Simulation summary

| crystal | symmetry | system | functional | remark | result | observed |
|---|---|---|---|---|---|---|
| MgZr<sub>3</sub>N | Pmmm | under biaxial strain of -1.2% in the (100) plane | r2SCAN | - | calculated band gap 0.00 eV | - |
| Sc<sub>2</sub>Rh<sub>4</sub>Cu<sub>2</sub>B | I4/mmm | - | PBEsol | - | lowest optical phonon at the zone centre (negative if imaginary) 111.2 cm⁻¹ | - |
| HfPt2Au | P4/mmm | - | GAM | without LO-TO splitting | highest zone-center phonon frequency 156 cm-1 | - |
| Co<sub>4</sub>Al<sub>3</sub>Ge | P4/mmm | under biaxial strain of -2% in the (001) plane | optB86b-vdW | - | density of states within about 0.2 eV of the Fermi level 0.522 states/eV per atom; spin polarisation near the Fermi level 7.71 %; largest spin moment on one atom 0.492 μB | - |
| MgY2ScC | P4/mmm | - | HSE06 | - | volume 23.0 Å³/atom | - |
| Mo<sub>2</sub>S<sub>2</sub>SeTe | Cm | under biaxial strain of -1% in the (100) plane | HSE06+D3(BJ) | - | volume 18.3 Å³/atom | - |
| SrPdAu<sub>4</sub> | P-6m2 | - | optB86b-vdW | - | volume 20.6 Å³/atom | - |
| MgScCuZn | F-43m | - | optPBE-vdW | - | volume 17.2 Å³/atom | - |
| Ag<sub>2</sub>AlF<sub>5</sub> | Immm | - | r²SCAN+D3(BJ)-ATM | - | static dielectric constant 6.7 | - |
| PbCdSn<sub>2</sub>Se<sub>4</sub> | P2/m | +1.5% uniaxial deformation along [100], cell otherwise fixed | PBEsol | without LO-TO splitting | highest zone-center phonon frequency 150 cm-1 | - |
| Cs2NaInI4 | P2/m | +3% biaxial strain in the (001) plane | LDA | - | volume 43.8 Å³/atom | - |
| SrCaAuSb | F-43m | - | MACE-MPA-0 (machine-learned potential) | - | volume 29.0 Å³/atom | - |
| TaNb2Si2C5 | P3m1 | - | r2SCAN | - | density of states within about 0.2 eV of the Fermi level 0.297 states/eV per atom | - |
| CaIrRhO<sub>6</sub> | P312 | - | MACE-MPA-0 (machine-learned potential) | - | bulk modulus 93 GPa | - |
| CrBr<sub>2</sub>Cl | P1 | - | r²SCAN+rVV10 | doubtful | mean electron effective mass 2.22 m_e | - |
| Zr<sub>3</sub>PtS<sub>4</sub>Se<sub>2</sub>Te<sub>2</sub> | P1 | - | r²SCAN+D3(BJ) | doubtful | mean electronic relative permittivity 12.70; long-wavelength refractive index (mean over directions) 3.563 | - |
| zinc-blende AlAs | F-43m | +1.5% biaxial strain in the (001) plane, other dimensions held | LDA | - | energy relative to the unstrained cell 5.140 meV/atom; mean in-plane stress, positive in tension 2.398 GPa | - |
| scandium orthoaluminate | Pmc2<sub>1</sub> | - | r2SCAN | - | density 3.958 g/cm³; mean distance to the nearest neighbour 1.865 Å; lattice constant a 3.256 Å; lattice constant b 5.678 Å; lattice constant c 5.444 Å; mean distance from the Sc site to its 8 nearest neighbours 2.263 Å | ScAlO3 (perovskite, Pnma): density 4.28 g/cm³ |
| NbTaAl<sub>10</sub> | P312 | - | HSE06 | - | formation energy -0.23 eV/atom | - |
| MgZrNi2 | Immm | - | HSE06 | - | calculated band gap 0.00 eV | - |
| LaSc<sub>2</sub>Ni | P4/mmm | - | HSE06 | - | density of states within about 0.2 eV of the Fermi level 0.856 states/eV per atom; mean Fermi velocity 3.977 10⁵ m/s | - |
| SrAuAs | P6<sub>3</sub>/mmc | - | PET-OMAD-S (machine-learned potential) | without LO-TO splitting | highest zone-center phonon frequency 170 cm-1 | - |
| Rb<sub>3</sub>ClBr<sub>2</sub> | P-3m1 | - | PBEsol | - | lowest optical phonon at the zone centre (negative if imaginary) 47.19 cm⁻¹; mean electronic relative permittivity 2.529; long-wavelength refractive index (mean over directions) 1.590; birefringence (extraordinary less ordinary index) -0.001 | - |
| YTiGe | P4/nmm | - | WC | - | density of states within about 0.2 eV of the Fermi level 1.069 states/eV per atom | - |
| CaLaIrCu | P3m1 | - | vdW-DF-C09 | - | volume 23.4 Å³/atom | - |
| Gd<sub>2</sub>B | R-3m | - | optB86b-vdW+U+SOC | - | density of states within about 0.2 eV of the Fermi level 1.371 states/eV per atom; largest spin moment on one atom 7.033 μB; largest orbital moment on one atom, in size 0.013 μB | - |
| Sr2Ru4Si3Ge | Amm2 | - | LDA | - | calculated band gap 0.00 eV | - |
| MgZnSeS | P1 | under biaxial strain of +1.2% in the (001) plane | r2SCAN | - | static dielectric constant 9.2 | - |
| NbCoMo<sub>4</sub> | Cmm2 | under biaxial strain of +2.4% in the (001) plane | rVV10 | - | density of states within about 0.2 eV of the Fermi level 0.781 states/eV per atom | - |
| AgZn<sub>3</sub>InS<sub>5</sub> | P1 | at 1 GPa | r²SCAN+SOC | - | calculated smallest direct gap 1.776 eV | - |
| LaPtP | I4<sub>1</sub>md | - | vdW-DF-cx | - | density of states within about 0.2 eV of the Fermi level 0.453 states/eV per atom | - |
| HfZrTiS2Se4 | Cm | - | rev-vdW-DF2 | - | volume 23.4 Å³/atom | - |